Computed values

Within r2SCAN+rVV10, non-polar orthorhombic (Pbcn) Hf0.75Zr0.25O2 with Ge on 3.12% of the cation sites (stress-free, one quasi-random Hf23Zr8GeO64 cell) (remark: not checked against measurements) is found to have a ΔE relative to the polar Pca2_1 phase of 57.4 meV per formula unit.

Within PBE0-D3(BJ)/SMD//B3LYP-D4, the TaO(OH)2-OTaO(OH)2 + H2C2O4 Ta-O bond-cleavage step in water, on a cluster model of Ta2O5 (3 further explicit waters, etchant at 1 mol/L, a path on which the metal first binds the new group) (remark: this method missed its lab check; the change with temperature is unreliable; the metal has fewer neighbors than in many solids, so may react far more easily than its film; the metal may hold too few waters; ωB97M-V's barriers on metals are below measured ones; forms with a further bridge, which can be much lower, were left out) is found to have a lg(k/s⁻¹) per bond from Eyring theory at 80 °C and c(etchant) = 1 mol/L of 4.1.

Ir 3-atom cluster on dimerized Ge(100)-(2×1) carrying a single H on every dimer atom (lowest form found, including any reaction with the surface) was studied in rev-vdW-DF2 (remark: the same calculation in r2SCAN+rVV10 missed its lab check; it reacts with the surface, and a lower structure may well be missing), where its per-atom dissociation energy of the supported cluster into isolated adatoms equals 0.53 eV and its excess energy per atom relative to the bulk metal equals 0.94 eV.

Within r2SCAN on HSE06 geometries, Si on Hf's site next to Zr on Hf's site in monoclinic HfO2 in P21/c (charge -1, spin 1/2, about C1 symmetry, nucleus: Zr with 7 O at 2.09 to 2.22 Å, part of the defect, 3.33 Å from the atom with the most spin) (remark: the isotropic part lacks core polarization; in a test radical the isotropic part was over 25% off the all-electron value) is found to have a ⁹¹Zr anisotropic hyperfine coupling constant b (A∥ = a + 2b) of 0.27 MHz.

Within harmonic transition-state theory on rev-vdW-DF2, dissociation of adsorbed Al(CH3CH(CH2)CH3)2(Cp) into Al(CH3CH(CH2)CH3)(Cp) and CH3CH(CH2)CH3, both adsorbed, on Al-terminated RuAl(100) (remark: this method missed its lab check on barriers; an adsorbate's ring lies on the surface, and has nearly left its metal) is found to have a log10(k_1/s⁻¹), forward step, T = 200 °C of 5.0, a log10(k_1/s⁻¹), forward step, T = 300 °C of 6.4 and a log10(k_1/s⁻¹), forward step, T = 400 °C of 7.3.

Within rev-vdW-DF2, a single Ta adatom on monolayer h-BN under 3% of biaxial tension (remark: the same calculation in r2SCAN+rVV10 missed its lab check on barriers) is found to have a minimum activation energy for surface diffusion by hopping of 0.182 eV.

Within binary-encounter-Bethe (BEB) theory on G0W0 levels//ωB97X-D3(BJ), gaseous PbF (name: lead monofluoride) (remark: not checked against measurements; too low, as an outer core shell is left out) is found to have an electron-impact total ionization cross section (TICS) at 8 eV of 0.262 Å², an electron-impact total ionization cross section (TICS) at 10 eV of 0.765 Å², an electron-impact total ionization cross section (TICS) at 12 eV of 1.16 Å², an electron-impact total ionization cross section (TICS) at 15 eV of 1.93 Å², an electron-impact total ionization cross section (TICS) at 20 eV of 3.12 Å² and an electron-impact total ionization cross section (TICS) at 30 eV of 4.57 Å².

Within r2SCAN+rVV10, a gain peak (mostly the Si-H stretch of SiH bonded to B, two Si and Sn) in the infrared difference spectrum (after less before, reacting groups only, field normal to the surface, 20 cm-1 line width) of the step BH3(g) → BH2* + H* (at the two atoms of one dimer (bare Si and bare Sn)) on bare Si(001) slab with the (2×1) reconstruction (2.4 nm² cell) (remark: not checked against measurements; the product may have lower forms) is found to have a height-matched single-line IR intensity gained per simulation cell of 4.2 km/mol.

the gas-phase dissociative ionization e⁻ + SiMe(NMe2)2 → SiMe(NMe2) + NMe2⁺ (rearranged) + 2 e⁻ was studied in CCSD(T)//ωB97X-D3(BJ) (remark: not checked against measurements), where its thermochemical threshold at 0 K equals 7.96 eV.

Within PBEsol ΔSCF on r2SCAN+rVV10 geometries, a surface Al atom (bonded to 5 O, and to O of the adsorbate; 1.6 Å below the adsorbate-free surface's top heavy atom) beside intact adsorbed EtOH on hydroxyl-covered α-Al2O3(1-102) bearing 4.1 bridging and 4.1 terminal OH per nm² (coverage 0.82 per nm²) (remark: its calibration, in a metal, may not carry over) is found to have an E_B(Al 2p3/2) (adsorbate-free surface E_vac = 0, calibrated to one experimental line) of 78.93 eV.

A Ge dopant on a Ti site (GeTi) in cubic strontium titanate in Pm-3m, cubic was studied in DD-RSH-CAM, where its d_NN(Ge–O) at q = 0 equals 1.92 Å and its displacement of Ge from the lattice site in charge state 0 equals 0.00 Å.

The band of the symmetric Al-O stretch of OH bonded to Al (mixed with the Al-O stretch of O bonded to Al and Si; bend of OH bonded to Al; one mode per cell) at the reacting site before the step Al-O-H* + Hf(NMe2)4 → Al-O-Hf(NMe2)3* + HNMe2 (earlier: AlMe3 monomer binds at O-H and loses Me as CH4, then H2O replaces the grafted group's Me with OH, releasing CH4 (twice)) on (101) surface of α-cristobalite SiO2 with 4.9 Q³ silanols/nm² (1.6 nm² cell) was studied in r2SCAN+rVV10, where its average length of the stretching bonds equals 1.726 Å and its interatomic force constant along the bond axis, from the Cartesian Hessian equals 20.2 eV/Å².

an unsupported 6-cation-layer (001) slab cleaved from ferroelectric o-Hf0.5Zr0.5O2 (Pca21) (polar axis c, Hf and Zr in alternate planes, 1×2 cell, with 2 × (OH⁻ added on the positive face and H⁺ added on the negative face), doped with 1 Zn for Hf and 1 O vacancy per 53 Å² cell, dopants in the outermost cation layer at the polarization's positive face) was studied in one-shot HSE06 on r2SCAN+rVV10 orbitals and geometries (remark: the same calculation in r2SCAN+rVV10 missed its lab check; the doped film is only metastable; the doped film is only metastable with the dopants in the middle; includes a rearrangement of a face with the dopants in the middle), where its segregation energy relative to the film centre, negative if favourable equals -0.620 eV per Zn.

Within r2SCAN on r2SCAN+rVV10 geometries, the reaction Ta-O + CH3OH → Ta-OCH3 + H-O of one molecule with one Ta-O bond in amorphous phase of Ta2O5 (at one 1.84 Å bond picked as typical, with the attacked Ta bonded to 6 O, and the leaving O to 2 Ta at an angle of 145° to the bond) (remark: barely checked against measurements; a learned potential made the glass; other bonds change too; probably about 0.2 eV too low, to judge by coupled cluster on molecules; the search is unsure in glasses with a metal; includes the molecule's move from another atom, where it may react more easily; the attacked bond doesn't fully break; a higher saddle may lie on the way; the search may have missed a lower form) is found to have an E_a (from the molecule's lowest state next to the bond) of 1.36 eV.

Within r2SCAN+rVV10//rev-vdW-DF2, the reaction Mo(PhMe)2* + O* → Mo(cyclo[C(CH2)CHCHCHCHCH])(PhMe)* + OH* on Mo(110) precovered with 9.1 O per nm² (1.75 nm² cell) (remark: the same calculation in rev-vdW-DF2 missed its lab check on clean surfaces' barriers; includes a transfer of charge that depends on the cell, and is probably overstated; the barrier may be too high, as the path starts above the reactants' lowest state) is found to have an E_act vs. separately adsorbed reactants of 1.80 eV.

Within a mean-field microkinetic model on optB88-vdW//rev-vdW-DF2 (worse than guessing on published processes), thermal ALD of Ni2Al3 from NiCp(NO) first and Al(CH3)3 second, on an Al-terminated Ni2Al3(10-11) surface (doses: 10 Pa for 2 s then 100 Pa for 10 s, with 5 s purges) (remark: this model missed its lab check; growth from the precursor alone may be false; the model has no sink for the precursor's carbon, so any that stays limits growth; no growth of Ni2Al3, with solid C favoured; that may be false, as this functional puts deposition too far uphill; the co-reactant alone keeps depositing its own metal) is found to have a net growth per cycle of aluminum at a deposition temperature of 400 °C of 0.016 atoms/nm² and a net growth per cycle of nickel at a deposition temperature of 400 °C of 0.014 atoms/nm².